First-principles data

At the transition-state theory with Eckart tunneling on ωB97M-V//ωB97X-D3(BJ) level, the exchange reaction SiCl₄(g) + SiH(CH₃)₃(g) → SiHCl₃(g) + SiCl(CH₃)₃(g) (remark: not checked against measurements) shows a log₁₀ of the rate coefficient in cm³ molecule⁻¹ s⁻¹ at 100 °C in the high-pressure limit of -37.7, a log₁₀ of the rate coefficient in cm³ molecule⁻¹ s⁻¹ at 200 °C in the high-pressure limit of -32.7, a log₁₀ of the rate coefficient in cm³ molecule⁻¹ s⁻¹ at 300 °C in the high-pressure limit of -29.4 and a log₁₀ of the rate coefficient in cm³ molecule⁻¹ s⁻¹ at 400 °C in the high-pressure limit of -27.1.

According to transition-state theory with Eckart tunneling on ωB97M-V//ωB97X-D3(BJ), the gas-phase abstraction Al(CH3)2Cl + H → Al(CH2)(CH3)Cl + H2 has a log₁₀ of the rate coefficient in cm³ molecule⁻¹ s⁻¹ at 100 °C in the high-pressure limit of -15.0, a log₁₀ of the rate coefficient in cm³ molecule⁻¹ s⁻¹ at 200 °C in the high-pressure limit of -14.1, a log₁₀ of the rate coefficient in cm³ molecule⁻¹ s⁻¹ at 300 °C in the high-pressure limit of -13.4 and a log₁₀ of the rate coefficient in cm³ molecule⁻¹ s⁻¹ at 400 °C in the high-pressure limit of -13.0.

According to transition-state theory with Eckart tunneling on r2SCAN-D4//ωB97X-D3(BJ), the gas-phase reaction Hf(MeCp)2(CH3)2 + cyclo[NHSiH2NHSiH2] → Hf(cyclo[NSiH2NHSiH2])(MeCp)2(CH3) + CH4 (second reactant: a molecular model of a silazane ring of two Si; surface modeled: silicon nitride) (remark: not checked against measurements; a structure keeps a stray imaginary mode) has a log₁₀ of the rate coefficient in cm³ molecule⁻¹ s⁻¹ at 100 °C in the high-pressure limit of -22.5, a log₁₀ of the rate coefficient in cm³ molecule⁻¹ s⁻¹ at 200 °C in the high-pressure limit of -21.4, a log₁₀ of the rate coefficient in cm³ molecule⁻¹ s⁻¹ at 300 °C in the high-pressure limit of -20.6 and a log₁₀ of the rate coefficient in cm³ molecule⁻¹ s⁻¹ at 400 °C in the high-pressure limit of -20.0.

According to transition-state theory with Eckart tunneling on CCSD(T)//ωB97X-D3(BJ), the abstraction reaction SiH₂I₂ + CH₃ → SiHI₂ + CH₄ in the gas phase (remark: this method's rates of abstraction were about tenfold off measurements; its basis overbinds saddles with such heavy atoms, so the barrier is probably too low) has a log₁₀ of the rate coefficient in cm³ molecule⁻¹ s⁻¹ at 100 °C in the high-pressure limit of -15.2, a log₁₀ of the rate coefficient in cm³ molecule⁻¹ s⁻¹ at 200 °C in the high-pressure limit of -14.6, a log₁₀ of the rate coefficient in cm³ molecule⁻¹ s⁻¹ at 300 °C in the high-pressure limit of -14.1 and a log₁₀ of the rate coefficient in cm³ molecule⁻¹ s⁻¹ at 400 °C in the high-pressure limit of -13.8.

At the transition-state theory with Eckart tunneling on ωB97M-V//ωB97X-D3(BJ) level, the gas-phase proton-transfer reaction GaF₃ + HCl → GaClF₂ + HF (remark: this method missed its lab check on rates; overstated, as the saddle lies below the reactants) shows a log₁₀ of the rate coefficient in cm³ molecule⁻¹ s⁻¹ at 100 °C in the high-pressure limit of -9.5, a log₁₀ of the rate coefficient in cm³ molecule⁻¹ s⁻¹ at 200 °C in the high-pressure limit of -9.7, a log₁₀ of the rate coefficient in cm³ molecule⁻¹ s⁻¹ at 300 °C in the high-pressure limit of -10.1 and a log₁₀ of the rate coefficient in cm³ molecule⁻¹ s⁻¹ at 400 °C in the high-pressure limit of -10.4.

At the transition-state theory with Eckart tunneling on CCSD(T)//ωB97X-D3(BJ) level, the gas-phase silylation reaction MoO₂F₂ + Si₂H₆ → MoO₂(SiH₃)F + SiH₃F (remark: not checked against measurements; its basis overbinds saddles with such heavy atoms, so the barrier is probably too low) shows a log₁₀ of the rate coefficient in cm³ molecule⁻¹ s⁻¹ at 100 °C in the high-pressure limit of -32.3, a log₁₀ of the rate coefficient in cm³ molecule⁻¹ s⁻¹ at 200 °C in the high-pressure limit of -28.5, a log₁₀ of the rate coefficient in cm³ molecule⁻¹ s⁻¹ at 300 °C in the high-pressure limit of -26.0 and a log₁₀ of the rate coefficient in cm³ molecule⁻¹ s⁻¹ at 400 °C in the high-pressure limit of -24.3.

At the transition-state theory with Eckart tunneling on PW6B95-D3(BJ)//ωB97X-D3(BJ) (ωB97X-V for some structures) level, the gas-phase oxidative addition MoCp(CO)(NO) + CH3OH → MoH(CH3O)Cp(CO)(NO) (remark: the same calculation in ωB97M-V missed its lab check on rates; may be far slower at low pressure) shows a log₁₀ of the rate coefficient in cm³ molecule⁻¹ s⁻¹ at 100 °C in the high-pressure limit of -15.1, a log₁₀ of the rate coefficient in cm³ molecule⁻¹ s⁻¹ at 200 °C in the high-pressure limit of -15.1, a log₁₀ of the rate coefficient in cm³ molecule⁻¹ s⁻¹ at 300 °C in the high-pressure limit of -15.0 and a log₁₀ of the rate coefficient in cm³ molecule⁻¹ s⁻¹ at 400 °C in the high-pressure limit of -14.9.

At the transition-state theory with Eckart tunneling on r2SCAN-D4//ωB97X-D3(BJ) level, the gas-phase reaction MoCl5 + SiF(OSiH3)3 → MoCl4F + SiCl(OSiH3)3 (second reactant: a molecular model of a fluoride; surface modeled: silica) (remark: not checked against measurements) shows a log₁₀ of the rate coefficient in cm³ molecule⁻¹ s⁻¹ at 100 °C in the high-pressure limit of -28.1, a log₁₀ of the rate coefficient in cm³ molecule⁻¹ s⁻¹ at 200 °C in the high-pressure limit of -25.6, a log₁₀ of the rate coefficient in cm³ molecule⁻¹ s⁻¹ at 300 °C in the high-pressure limit of -24.0 and a log₁₀ of the rate coefficient in cm³ molecule⁻¹ s⁻¹ at 400 °C in the high-pressure limit of -22.9.

At the transition-state theory with Eckart tunneling on ωB97M-V//ωB97X-D3(BJ) (ωB97X-V for some structures) level, the gas-phase reaction Ru(C6H6) + Si(OH)(NH2)3 → RuH(OSi(NH2)3)(C6H6) (second reactant: a molecular model of a silanol on nitride; surface modeled: silicon nitride) (remark: not checked against measurements; another of the model's groups binds in the highest saddle, which may lie too low; needs a change of spin, so may be far slower; overstated, as the saddle lies below the reactants) shows a log10(k_∞/cm³ molecule⁻¹ s⁻¹) at 100 °C on the singlet surface of -9.6, a log10(k_∞/cm³ molecule⁻¹ s⁻¹) at 200 °C on the singlet surface of -9.7, a log10(k_∞/cm³ molecule⁻¹ s⁻¹) at 300 °C on the singlet surface of -10.6 and a log10(k_∞/cm³ molecule⁻¹ s⁻¹) at 400 °C on the singlet surface of -11.4.

According to transition-state theory with Eckart tunneling on ωB97M-V//ωB97X-D3(BJ), the gas-phase proton-transfer reaction MoCl₅ + N₂H₄ → Mo(NH₂NH)Cl₄ + HCl (remark: this method missed its lab check on rates; overstated, as the saddle lies below the reactants) has a log₁₀ of the rate coefficient in cm³ molecule⁻¹ s⁻¹ at 100 °C in the high-pressure limit of -11.0, a log₁₀ of the rate coefficient in cm³ molecule⁻¹ s⁻¹ at 200 °C in the high-pressure limit of -11.8, a log₁₀ of the rate coefficient in cm³ molecule⁻¹ s⁻¹ at 300 °C in the high-pressure limit of -12.3 and a log₁₀ of the rate coefficient in cm³ molecule⁻¹ s⁻¹ at 400 °C in the high-pressure limit of -12.6.

At the transition-state theory with Eckart tunneling on CCSD(T)//ωB97X-D3(BJ) level, the gas-phase silylation reaction SiHCl₃ + Si₂H₆ → SiH₃SiHCl₂ + SiH₃Cl (remark: not checked against measurements) shows a log₁₀ of the rate coefficient in cm³ molecule⁻¹ s⁻¹ at 100 °C in the high-pressure limit of -51.6, a log₁₀ of the rate coefficient in cm³ molecule⁻¹ s⁻¹ at 200 °C in the high-pressure limit of -43.8, a log₁₀ of the rate coefficient in cm³ molecule⁻¹ s⁻¹ at 300 °C in the high-pressure limit of -38.6 and a log₁₀ of the rate coefficient in cm³ molecule⁻¹ s⁻¹ at 400 °C in the high-pressure limit of -35.0.

According to transition-state theory with Eckart tunneling on PBE0-D3(BJ)//ωB97X-D3(BJ), the gas-phase proton-transfer reaction Al(CH₃)₃ + HCl → Al(CH₃)₂Cl + CH₄ (remark: the same calculation in ωB97M-V missed its lab check on rates; overstated, as the saddle lies below the reactants) has a log₁₀ of the rate coefficient in cm³ molecule⁻¹ s⁻¹ at 100 °C in the high-pressure limit of -11.3, a log₁₀ of the rate coefficient in cm³ molecule⁻¹ s⁻¹ at 200 °C in the high-pressure limit of -11.6, a log₁₀ of the rate coefficient in cm³ molecule⁻¹ s⁻¹ at 300 °C in the high-pressure limit of -11.7 and a log₁₀ of the rate coefficient in cm³ molecule⁻¹ s⁻¹ at 400 °C in the high-pressure limit of -11.8.

According to transition-state theory with Eckart tunneling on PW6B95-D3(BJ)//ωB97X-D3(BJ), the gas-phase proton-transfer reaction ZrCl₄ + CH₃OH → Zr(CH₃O)Cl₃ + HCl (remark: the same calculation in ωB97M-V missed its lab check on rates) has a log₁₀ of the rate coefficient in cm³ molecule⁻¹ s⁻¹ at 100 °C in the high-pressure limit of -14.7, a log₁₀ of the rate coefficient in cm³ molecule⁻¹ s⁻¹ at 200 °C in the high-pressure limit of -14.5, a log₁₀ of the rate coefficient in cm³ molecule⁻¹ s⁻¹ at 300 °C in the high-pressure limit of -14.3 and a log₁₀ of the rate coefficient in cm³ molecule⁻¹ s⁻¹ at 400 °C in the high-pressure limit of -14.2.

According to transition-state theory with Eckart tunneling on ωB97M-V//ωB97X-D3(BJ), the gas-phase proton-transfer reaction WOF₄ + N₂H₄ → WO(NH₂NH)F₃ + HF (remark: this method missed its lab check on rates) has a log₁₀ of the rate coefficient in cm³ molecule⁻¹ s⁻¹ at 100 °C in the high-pressure limit of -16.2, a log₁₀ of the rate coefficient in cm³ molecule⁻¹ s⁻¹ at 200 °C in the high-pressure limit of -15.9, a log₁₀ of the rate coefficient in cm³ molecule⁻¹ s⁻¹ at 300 °C in the high-pressure limit of -15.6 and a log₁₀ of the rate coefficient in cm³ molecule⁻¹ s⁻¹ at 400 °C in the high-pressure limit of -15.4.

At the transition-state theory with Eckart tunneling on r2SCAN-D4//ωB97X-D3(BJ) level, the gas-phase protolysis SiH2I2 + N2H4 → SiH2INHNH2 + HI (remark: the same calculation in ωB97M-V missed its lab check on rates) shows a log₁₀ of the rate coefficient in cm³ molecule⁻¹ s⁻¹ at 100 °C in the high-pressure limit of -14.3, a log₁₀ of the rate coefficient in cm³ molecule⁻¹ s⁻¹ at 200 °C in the high-pressure limit of -14.3, a log₁₀ of the rate coefficient in cm³ molecule⁻¹ s⁻¹ at 300 °C in the high-pressure limit of -14.3 and a log₁₀ of the rate coefficient in cm³ molecule⁻¹ s⁻¹ at 400 °C in the high-pressure limit of -14.3.

At the transition-state theory with Eckart tunneling on ωB97M-V//ωB97X-D3(BJ) level, the gas-phase oxygen transfer MoCp2 + N2O → MoOCp2 + N2 (remark: this method missed its lab check on rates; spin-contaminated; needs a change of spin, so may be far slower; overstated, as the saddle lies below the reactants) shows a log10(k_∞/cm³ molecule⁻¹ s⁻¹) at 100 °C on the singlet surface of -10.5, a log10(k_∞/cm³ molecule⁻¹ s⁻¹) at 200 °C on the singlet surface of -11.3, a log10(k_∞/cm³ molecule⁻¹ s⁻¹) at 300 °C on the singlet surface of -11.8 and a log10(k_∞/cm³ molecule⁻¹ s⁻¹) at 400 °C on the singlet surface of -12.1.

According to transition-state theory with Eckart tunneling on PW6B95-D3(BJ)//ωB97X-D3(BJ) (ωB97X-V for some structures), the gas-phase addition WOCl4 + CH3OH → W(CH3O)(OH)Cl4 (remark: not checked against measurements; may be far slower at low pressure) has a log₁₀ of the rate coefficient in cm³ molecule⁻¹ s⁻¹ at 100 °C in the high-pressure limit of -22.8, a log₁₀ of the rate coefficient in cm³ molecule⁻¹ s⁻¹ at 200 °C in the high-pressure limit of -21.2, a log₁₀ of the rate coefficient in cm³ molecule⁻¹ s⁻¹ at 300 °C in the high-pressure limit of -20.0 and a log₁₀ of the rate coefficient in cm³ molecule⁻¹ s⁻¹ at 400 °C in the high-pressure limit of -19.1.

At the transition-state theory with Eckart tunneling on PW6B95-D3(BJ)//ωB97X-D3(BJ) level, the gas-phase silylation reaction CuCl + SiH₄ → Cu(SiH₃) + HCl (remark: not checked against measurements) shows a log₁₀ of the rate coefficient in cm³ molecule⁻¹ s⁻¹ at 100 °C in the high-pressure limit of -23.1, a log₁₀ of the rate coefficient in cm³ molecule⁻¹ s⁻¹ at 200 °C in the high-pressure limit of -20.7, a log₁₀ of the rate coefficient in cm³ molecule⁻¹ s⁻¹ at 300 °C in the high-pressure limit of -19.1 and a log₁₀ of the rate coefficient in cm³ molecule⁻¹ s⁻¹ at 400 °C in the high-pressure limit of -17.9.

According to transition-state theory with Eckart tunneling on PBE0-D3(BJ)//ωB97X-D3(BJ), the gas-phase proton-transfer reaction Rh(CH₂CHCH₂)₃ + HCOOH → Rh(CH₂CHCH₂)₂(HCOO) + CH₃CHCH₂ (remark: the same calculation in ωB97M-V missed its lab check on rates; part of the path wasn't followed, so the barrier may be higher) has a log₁₀ of the rate coefficient in cm³ molecule⁻¹ s⁻¹ at 100 °C in the high-pressure limit of -21.9, a log₁₀ of the rate coefficient in cm³ molecule⁻¹ s⁻¹ at 200 °C in the high-pressure limit of -20.6, a log₁₀ of the rate coefficient in cm³ molecule⁻¹ s⁻¹ at 300 °C in the high-pressure limit of -19.6 and a log₁₀ of the rate coefficient in cm³ molecule⁻¹ s⁻¹ at 400 °C in the high-pressure limit of -18.9.

At the transition-state theory with Eckart tunneling on PW6B95-D3(BJ)//ωB97X-D3(BJ) level, the abstraction reaction NbF₅ + CH₃ → NbF₄ + CH₃F in the gas phase (remark: not checked against measurements) shows a log₁₀ of the rate coefficient in cm³ molecule⁻¹ s⁻¹ at 100 °C in the high-pressure limit of -23.7, a log₁₀ of the rate coefficient in cm³ molecule⁻¹ s⁻¹ at 200 °C in the high-pressure limit of -21.4, a log₁₀ of the rate coefficient in cm³ molecule⁻¹ s⁻¹ at 300 °C in the high-pressure limit of -19.8 and a log₁₀ of the rate coefficient in cm³ molecule⁻¹ s⁻¹ at 400 °C in the high-pressure limit of -18.7.

According to transition-state theory with Eckart tunneling on ωB97M-V//ωB97X-D3(BJ), the gas-phase abstraction Ir(EtCp)(chd) + OH → Ir(cyclo[CH2CHCHCHCHCH])(EtCp) + H2O (chd: 1,3-cyclohexadiene) (remark: not checked against measurements; part of the path wasn't followed, so the barrier may be higher; overstated, as the saddle lies below the reactants) has a log₁₀ of the rate coefficient in cm³ molecule⁻¹ s⁻¹ at 100 °C in the high-pressure limit of -9.8, a log₁₀ of the rate coefficient in cm³ molecule⁻¹ s⁻¹ at 200 °C in the high-pressure limit of -10.4, a log₁₀ of the rate coefficient in cm³ molecule⁻¹ s⁻¹ at 300 °C in the high-pressure limit of -10.8 and a log₁₀ of the rate coefficient in cm³ molecule⁻¹ s⁻¹ at 400 °C in the high-pressure limit of -11.1.

According to transition-state theory with Eckart tunneling on PBE0-D3(BJ)//ωB97X-D3(BJ), the gas-phase reaction of WF₆ with Al(N(CH₃)₂)3 giving W(N(CH₃)₂)F₅ and Al(N(CH₃)₂)2F by ligand exchange (remark: not checked against measurements; overstated, as the saddle lies below the reactants) has a log₁₀ of the rate coefficient in cm³ molecule⁻¹ s⁻¹ at 100 °C in the high-pressure limit of -14.6, a log₁₀ of the rate coefficient in cm³ molecule⁻¹ s⁻¹ at 200 °C in the high-pressure limit of -14.6, a log₁₀ of the rate coefficient in cm³ molecule⁻¹ s⁻¹ at 300 °C in the high-pressure limit of -14.7 and a log₁₀ of the rate coefficient in cm³ molecule⁻¹ s⁻¹ at 400 °C in the high-pressure limit of -14.6.

According to transition-state theory with Eckart tunneling on CCSD(T)//ωB97X-D3(BJ), the gas-phase proton-transfer reaction SiH(CH₃)₃ + HCOOH → Si(CH₃)₃(OCHO) + H₂ (remark: the same calculation in ωB97M-V missed its lab check on rates) has a log₁₀ of the rate coefficient in cm³ molecule⁻¹ s⁻¹ at 100 °C in the high-pressure limit of -31.7, a log₁₀ of the rate coefficient in cm³ molecule⁻¹ s⁻¹ at 200 °C in the high-pressure limit of -28.1, a log₁₀ of the rate coefficient in cm³ molecule⁻¹ s⁻¹ at 300 °C in the high-pressure limit of -25.7 and a log₁₀ of the rate coefficient in cm³ molecule⁻¹ s⁻¹ at 400 °C in the high-pressure limit of -24.0.

According to transition-state theory with Eckart tunneling on CCSD(T)//ωB97X-D3(BJ), the gas-phase oxidative addition of CH₃OH to Ni(CO)₃ to form NiH(CH₃O)(CO)₃ (remark: the same calculation in ωB97M-V missed its lab check on rates; a large T1 diagnostic; a far lower saddle may exist; may be far slower at low pressure; its basis overbinds saddles with such heavy atoms, so the barrier is probably too low) has a log₁₀ of the rate coefficient in cm³ molecule⁻¹ s⁻¹ at 100 °C in the high-pressure limit of -34.3, a log₁₀ of the rate coefficient in cm³ molecule⁻¹ s⁻¹ at 200 °C in the high-pressure limit of -29.9, a log₁₀ of the rate coefficient in cm³ molecule⁻¹ s⁻¹ at 300 °C in the high-pressure limit of -27.0 and a log₁₀ of the rate coefficient in cm³ molecule⁻¹ s⁻¹ at 400 °C in the high-pressure limit of -24.9.

According to transition-state theory with Eckart tunneling on PW6B95-D3(BJ)//ωB97X-D3(BJ), the gas-phase ligand exchange TiF4 + SiH(CH3)3 → TiHF3 + SiF(CH3)3 (remark: not checked against measurements) has a log₁₀ of the rate coefficient in cm³ molecule⁻¹ s⁻¹ at 100 °C in the high-pressure limit of -26.0, a log₁₀ of the rate coefficient in cm³ molecule⁻¹ s⁻¹ at 200 °C in the high-pressure limit of -23.5, a log₁₀ of the rate coefficient in cm³ molecule⁻¹ s⁻¹ at 300 °C in the high-pressure limit of -21.8 and a log₁₀ of the rate coefficient in cm³ molecule⁻¹ s⁻¹ at 400 °C in the high-pressure limit of -20.6.

At the transition-state theory with Eckart tunneling on r2SCAN-D4//ωB97X-D3(BJ) level, the gas-phase reaction HfCp2Cl2 + C6H5OH → Hf(OC6H5)CpCl2 + CpH (second reactant: a molecular model of a phenolic hydroxyl; surface modeled: an oxidised carbon mask, or a resist) (remark: not checked against measurements; part of the path wasn't followed, so the barrier may be higher) shows a log₁₀ of the rate coefficient in cm³ molecule⁻¹ s⁻¹ at 100 °C in the high-pressure limit of -22.7, a log₁₀ of the rate coefficient in cm³ molecule⁻¹ s⁻¹ at 200 °C in the high-pressure limit of -21.4, a log₁₀ of the rate coefficient in cm³ molecule⁻¹ s⁻¹ at 300 °C in the high-pressure limit of -20.5 and a log₁₀ of the rate coefficient in cm³ molecule⁻¹ s⁻¹ at 400 °C in the high-pressure limit of -19.8.

According to transition-state theory with Eckart tunneling on PBE0-D3(BJ)//ωB97X-D3(BJ), the gas-phase ligand exchange Ir(MeCp)(chd) + AlH3 → IrH(chd) + AlH2(MeCp) (chd: 1,3-cyclohexadiene) (remark: not checked against measurements; in ωB97M-V at 300 °C it's limited by the products' separation, so only an upper bound) has a log₁₀ of the rate coefficient in cm³ molecule⁻¹ s⁻¹ at 100 °C in the high-pressure limit of -28.1, a log₁₀ of the rate coefficient in cm³ molecule⁻¹ s⁻¹ at 200 °C in the high-pressure limit of -23.5, a log₁₀ of the rate coefficient in cm³ molecule⁻¹ s⁻¹ at 300 °C in the high-pressure limit of -20.5 and a log₁₀ of the rate coefficient in cm³ molecule⁻¹ s⁻¹ at 400 °C in the high-pressure limit of -18.4.

At the transition-state theory with Eckart tunneling on PBE0-D3(BJ)//ωB97X-D3(BJ) level, the gas-phase abstraction Ru(EtCp)(dmpd) + H → Ru(cyclo[C(CH2CH2)CHCHCHCH])(dmpd) + H2 (dmpd: 2,4-dimethylpentadienyl) (remark: not checked against measurements) shows a log₁₀ of the rate coefficient in cm³ molecule⁻¹ s⁻¹ at 100 °C in the high-pressure limit of -15.1, a log₁₀ of the rate coefficient in cm³ molecule⁻¹ s⁻¹ at 200 °C in the high-pressure limit of -14.1, a log₁₀ of the rate coefficient in cm³ molecule⁻¹ s⁻¹ at 300 °C in the high-pressure limit of -13.5 and a log₁₀ of the rate coefficient in cm³ molecule⁻¹ s⁻¹ at 400 °C in the high-pressure limit of -13.0.

According to transition-state theory with Eckart tunneling on PW6B95-D3(BJ)//ωB97X-D3(BJ), the gas-phase abstraction Ir(MeCp)(chd) + H → Ir(cyclo[C(CH2)CHCHCHCH])(chd) + H2 (chd: 1,3-cyclohexadiene) (remark: not checked against measurements) has a log₁₀ of the rate coefficient in cm³ molecule⁻¹ s⁻¹ at 100 °C in the high-pressure limit of -13.5, a log₁₀ of the rate coefficient in cm³ molecule⁻¹ s⁻¹ at 200 °C in the high-pressure limit of -13.0, a log₁₀ of the rate coefficient in cm³ molecule⁻¹ s⁻¹ at 300 °C in the high-pressure limit of -12.7 and a log₁₀ of the rate coefficient in cm³ molecule⁻¹ s⁻¹ at 400 °C in the high-pressure limit of -12.4.

According to transition-state theory with Eckart tunneling on PW6B95-D3(BJ)//ωB97X-D3(BJ), the exchange reaction TiBr₄(g) + BCl₃(g) → TiBr₃Cl(g) + BBrCl₂(g) (remark: not checked against measurements) has a log₁₀ of the rate coefficient in cm³ molecule⁻¹ s⁻¹ at 100 °C in the high-pressure limit of -20.6, a log₁₀ of the rate coefficient in cm³ molecule⁻¹ s⁻¹ at 200 °C in the high-pressure limit of -19.3, a log₁₀ of the rate coefficient in cm³ molecule⁻¹ s⁻¹ at 300 °C in the high-pressure limit of -18.3 and a log₁₀ of the rate coefficient in cm³ molecule⁻¹ s⁻¹ at 400 °C in the high-pressure limit of -17.7.

At the transition-state theory with Eckart tunneling on PBE0-D3(BJ)//ωB97X-D3(BJ) level, the gas-phase proton-transfer reaction RuF₅ + N₂H₄ → Ru(NH₂NH)F₄ + HF (remark: the same calculation in ωB97M-V missed its lab check on rates; in ωB97M-V at 300 °C it's limited by collisions, so only an upper bound; needs a change of spin, so may be far slower; overstated, as the saddle lies below the reactants) shows a lg(k/cm³ molecule⁻¹ s⁻¹) for reaction on the quartet spin surface at 100 °C and p → ∞ of -9.4, a lg(k/cm³ molecule⁻¹ s⁻¹) for reaction on the quartet spin surface at 200 °C and p → ∞ of -9.3, a lg(k/cm³ molecule⁻¹ s⁻¹) for reaction on the quartet spin surface at 300 °C and p → ∞ of -9.3 and a lg(k/cm³ molecule⁻¹ s⁻¹) for reaction on the quartet spin surface at 400 °C and p → ∞ of -9.2.

At the transition-state theory with Eckart tunneling on PBE0-D3(BJ)//ωB97X-D3(BJ) level, the gas-phase reaction Ru(C2H5)Cp(CO)2 + C6H5OH → Ru(OC6H5)(C2H5)(CO)2 + CpH (second reactant: a molecular model of a phenolic hydroxyl; surface modeled: an oxidised carbon mask, or a resist) (remark: not checked against measurements; part of the path wasn't followed, so the barrier may be higher) shows a log₁₀ of the rate coefficient in cm³ molecule⁻¹ s⁻¹ at 100 °C in the high-pressure limit of -30.5, a log₁₀ of the rate coefficient in cm³ molecule⁻¹ s⁻¹ at 200 °C in the high-pressure limit of -27.4, a log₁₀ of the rate coefficient in cm³ molecule⁻¹ s⁻¹ at 300 °C in the high-pressure limit of -25.4 and a log₁₀ of the rate coefficient in cm³ molecule⁻¹ s⁻¹ at 400 °C in the high-pressure limit of -24.0.